Calculated properties

## amorphous InGaZnO_x (In/Ga/Zn molar ratio 2/1/2), O atom (bonded to 3 In and 1 Ga; 2.96 Å from the defect) at an O vacancy (charge 0; the missing O was bonded to 2 In and 1 Ga; nearest metals In at 1.5 Å, In at 2.0 Å, Ga at 2.1 Å, Ga at 3.2 Å and Zn at 3.4 Å)
DFT-r2SCAN results
remark: such values missed their lab check; a learned potential made the glass
¹⁷O C_Q: 2.58 MHz
quadrupolar asymmetry: 0.18

## amorphous indium gallium oxide with an atomic In:Ga ratio of 2:1, O atom (bonded to 4 In; to 4 In and 1 Ga without the defect; 3.65 Å from the defect) at interstitial H (charge +1; as a hydroxyl; nearest metals In at 2.3 Å, In at 2.6 Å, In at 2.7 Å, In at 2.7 Å and Ga at 3.0 Å)
HSE06 on r2SCAN geometries results
remark: such values missed their lab check; a learned potential made the glass
¹⁷O C_Q: 1.84 MHz

## amorphous gallium zinc oxide with an atomic Ga:Zn ratio of 1:5, O atom (bonded to 3 Zn at 1.84 to 1.92 Å), defect-free, quenched sample 4
r2SCAN with semicore states results
remark: such values missed their lab check; a learned potential made the glass
¹⁷O C_Q: 3.20 MHz

## amorphous Ga-Zn oxide (Ga:Zn = 1:1), O atom (bonded to 1 Ga and 3 Zn; 2.65 Å from the defect) at an O vacancy (charge +2; the missing O was bonded to 1 Ga and 3 Zn; nearest metals Ga at 2.2 Å, Zn at 2.7 Å, Zn at 2.8 Å, Zn at 2.8 Å and Zn at 3.1 Å)
DFT-r2SCAN results
remark: such values missed their lab check; a learned potential made the glass; includes a lasting rearrangement of the glass
¹⁷O C_Q: -2.98 MHz
quadrupolar asymmetry: 0.62

## amorphous form of Ga2O3, O atom (bonded to 3 Ga; 3.42 Å from the defect) at interstitial H (charge -1; as a hydroxyl; nearest metals Ga at 2.4 Å, Ga at 2.4 Å, Ga at 2.5 Å, Ga at 3.0 Å and Ga at 3.2 Å)
DFT-r2SCAN results
remark: such values missed their lab check; a learned potential made the glass; metals trap two of the electrons
¹⁷O C_Q: 5.03 MHz
quadrupolar asymmetry: 0.61

## amorphous In-Ga-Zn oxide (In:Ga:Zn = 1:3:6), O atom (bonded to 1 Ga and 2 Zn at 1.83 to 1.96 Å), defect-free, quenched sample 5
r2SCAN with semicore states results
remark: such values missed their lab check; a learned potential made the glass
¹⁷O C_Q: -4.10 MHz

## amorphous InGaZnO_x (In/Ga/Zn molar ratio 1/4/1), O atom (bonded to 3 Ga at 1.85 to 1.94 Å), defect-free, quenched sample 5
LAK on r2SCAN geometries results
remark: such values missed their lab check; a learned potential made the glass
¹⁷O C_Q: 3.78 MHz

## amorphous In-Ga-Zn oxide (In:Ga:Zn = 3:2:1), O atom (bonded to 1 In and 2 Ga at 1.83 to 2.11 Å), defect-free, quenched sample 8
r2SCAN with semicore states results
remark: such values missed their lab check; a learned potential made the glass
¹⁷O C_Q: 5.43 MHz

## amorphous InGaZnO_x (In/Ga/Zn molar ratio 2/1/3), O atom (bonded to 4 In at 2.08 to 2.40 Å), defect-free, quenched sample 6
LAK on r2SCAN geometries results
remark: such values missed their lab check; a learned potential made the glass
¹⁷O C_Q: -2.22 MHz

## amorphous In-Ga-Zn oxide (In:Ga:Zn = 4:1:1), O atom (bonded to 3 In and 1 Zn; 3.75 Å from the defect) at two interstitial H from a split H2 (charge 0; as one H on metal and a hydroxyl; the metals nearest to either H are In at 1.8 Å, In at 2.6 Å, In at 2.6 Å, In at 2.6 Å and In at 2.7 Å)
HSE06 on r2SCAN geometries results
remark: such values missed their lab check; a learned potential made the glass
¹⁷O C_Q: 1.93 MHz

## amorphous InGaZnO_x (In/Ga/Zn molar ratio 10/1/1), O atom (bonded to 2 In, 1 Ga and 1 Zn; 3.26 Å from the defect) at an O vacancy holding two H (charge +2; as one H on metal and a hydroxyl; the missing O was bonded to 3 In and 1 Ga; nearest metals Ga at 1.8 Å, In at 2.2 Å, In at 2.5 Å, In at 2.8 Å and In at 3.6 Å)
DFT-r2SCAN results
remark: such values missed their lab check; a learned potential made the glass; includes a lasting rearrangement of the glass
¹⁷O C_Q: 2.59 MHz
quadrupolar asymmetry: 0.74

## amorphous indium zinc oxide with an atomic In:Zn ratio of 5:1, O atom (bonded to 4 In; 3.76 Å from the defect) at interstitial H (charge +1; as a hydroxyl; nearest metals Zn at 2.5 Å, In at 2.6 Å, In at 2.7 Å, In at 2.9 Å and In at 3.1 Å)
LAK on r2SCAN geometries results
remark: such values missed their lab check; a learned potential made the glass
¹⁷O C_Q: -2.01 MHz